First-principles data

Task: estimate the DFT-LDA result for P substituting for S (next to 3 Hf) in a sheet of Hf2ZrS6 (1 in 18) (remark: doubtful: it includes the strain energy of another functional's geometry).
Answer: energy of substitution 2.96 eV

Q: What does rev-vdW-DF2 give for Au substituting for Pd in Pd in Fm-3m (1 in 27) (remark: doubtful)?
A: The near-Fermi-level density of states (DOS, window half-width ≈ 0.4 eV) is 1.506 states/eV per atom.